At the r2SCAN+D3(BJ) level, 1T-NbSe₂ (at 4 GPa) shows a density of states within about 0.2 eV of the Fermi level of 0.534 states/eV per atom and a mean Fermi velocity of 5.139 10⁵ m/s.
At the LDA (VWN) level, AlPtY [P6̄2m, #189] (remark: doubtful: the average over energy may be far from the value at the Fermi level itself, and can even change the other way) shows a density of states within about 0.2 eV of the Fermi level of 0.641 states/eV per atom.
According to DFT (PBEsol), OsO2 [P42/mnm] (+3.6% shear strain between [110] and [001]) (remark: doubtful: the average over energy may be far from the value at the Fermi level itself, and can even change the other way) has a density of states within about 0.2 eV of the Fermi level of 0.514 states/eV per atom.
At the r2SCAN meta-GGA level, Ti₃NbTa₂C₃ [P3m1, #156] (on the lattice of Ta2NbMo3C3) shows a density of states within about 0.2 eV of the Fermi level of 0.909 states/eV per atom.